Eu2 Ge2 O1 S6 Zn1 [P-42_1m, tetragonal] by r2SCAN0 -> volume per atom 23 Å3/atom